DFT results

tetragonal (P42/nmc) Hf0.5Zr0.5O2 with Si on 6.25% of the cation sites, clamped to the polar phase's (111) plane at -3% biaxial strain, in its own lowest orientation, one quasi-random Hf15Zr15Si2O64 cell | DFT (r2SCAN) (remark: not checked against measurements; the tetragonal cell is distorted, and is tetragonal only on average) | mean optical dielectric constant: 4.71
polar orthorhombic (space group No. 29) ZrO2 co-substituted with Gd (12.5% of cation sites) and Ge (6.25% of cation sites) plus compensating O-site vacancies (3.12% of O sites), stress-free, one quasi-random Zr26Gd4Ge2O62 cell | DFT (LDA) (remark: not checked against measurements; the polar phase is strongly distorted) | mean optical dielectric constant: 5.26
lutetium-doped HfO2 in the polar Pca2_1 phase, Lu on 18.8% of cation sites with compensating V_O on 4.69% of O sites, stress-free, one quasi-random Hf26Lu6O61 cell | hybrid DFT (HSE06) (remark: not checked against measurements; the polar phase is strongly distorted; a more distorted form of the stress-free polar phase is lower) | mean optical dielectric constant: 4.24
ZrO2 with the monoclinic P21/c structure, Tm acceptors on 12.5% of the cation sublattice, O-site vacancies (3.12%) providing charge compensation, stress-free, one quasi-random Zr28Tm4O62 cell | DFT (LDA) (remark: not checked against measurements) | mean optical dielectric constant: 5.07
P42/nmc tetragonal Hf0.5Zr0.5O2, Gd on 6.25% of cation sites, compensating O vacancies on 1.56% of O sites, clamped to the polar phase's (001) plane at +1% biaxial strain, in its own lowest orientation, one quasi-random Hf15Zr15Gd2O63 cell | r2SCAN+rVV10 (remark: not checked against measurements; the tetragonal cell is distorted, and is tetragonal only on average) | mean optical dielectric constant: 4.80
Hf0.5Zr0.5O2 with the monoclinic P21/c structure, Pb acceptors on 6.25% of the cation sublattice, O-site vacancies (3.12%) providing charge compensation, stress-free, one quasi-random Hf15Zr15Pb2O62 cell | DFT (PBEsol) (remark: not checked against measurements) | mean optical dielectric constant: 5.31
tetragonal Hf0.5Zr0.5O2 in P42/nmc with Y at 3.12% and Sc at 3.12% of the cation sites and O vacancies at 1.56% of the O sites for charge neutrality, stress-free, one quasi-random Hf15Zr15YScO63 cell | r2SCAN+rVV10 (remark: not checked against measurements) | mean optical dielectric constant: 4.89
La+Nb co-substituted HfO2 with the tetragonal P42/nmc structure (cation-site fractions: 3.12% La, 3.12% Nb), stress-free, one quasi-random Hf30LaNbO64 cell | hybrid DFT (HSE06) (remark: not checked against measurements; the tetragonal cell is distorted, and is tetragonal only on average) | mean optical dielectric constant: 4.43
tetragonal (P42/nmc) HfO2 with Sc on 12.5% of the cation sites and Nb on 12.5% of the cation sites, stress-free, one quasi-random Hf24Sc4Nb4O64 cell | r2SCAN+rVV10 (remark: not checked against measurements; the tetragonal cell is distorted, and is tetragonal only on average) | mean optical dielectric constant: 4.91
HfO2 (polar orthorhombic, No. 29) doped with Sc and P on 9.38% and 9.38% of the cation sites respectively, stress-free, one quasi-random Hf26Sc3P3O64 cell | DFT (PBEsol) (remark: not checked against measurements) | mean optical dielectric constant: 4.90
tetragonal (P42/nmc) Hf0.5Zr0.5O2, clamped to the polar phase's (011) plane at -1% biaxial strain, in its own lowest orientation, one quasi-random Hf16Zr16O64 cell | DFT (PBEsol) (remark: not checked against measurements) | mean optical dielectric constant: 5.38
ZrO2 (polar orthorhombic, No. 29) doped with Al and Nb on 12.5% and 12.5% of the cation sites respectively, stress-free, one quasi-random Zr24Al4Nb4O64 cell | DFT (PBEsol) (remark: not checked against measurements) | mean optical dielectric constant: 5.46
m-phase HfO2 (P21/c) containing lanthanum at 3.12% and tantalum at 3.12% of all cations, stress-free, one quasi-random Hf30LaTaO64 cell | DFT (LDA) (remark: not checked against measurements) | mean optical dielectric constant: 5.03
t-phase ZrO2 (P42/nmc) doped with 6.25% Gd (cation-site basis) and 3.12% F (anion-site basis), stress-free, one quasi-random Zr30Gd2O62F2 cell | DFT (LDA) (remark: not checked against measurements) | mean optical dielectric constant: 5.46
polar orthorhombic (space group No. 29) Hf0.5Zr0.5O2 co-substituted with Al (12.5% of cation sites) and Ge (6.25% of cation sites) plus compensating O-site vacancies (3.12% of O sites), stress-free, one quasi-random Hf13Zr13Al4Ge2O62 cell | r2SCAN+rVV10 (remark: not checked against measurements; the polar phase is strongly distorted) | mean optical dielectric constant: 4.59
polar orthorhombic (space group No. 29) Hf0.5Zr0.5O2 co-substituted with Y (6.25% of cation sites) and Ge (3.12% of cation sites) plus compensating O-site vacancies (1.56% of O sites), stress-free, one quasi-random Zr15Hf14Y2GeO63 cell | hybrid DFT (HSE06) (remark: not checked against measurements) | mean optical dielectric constant: 4.46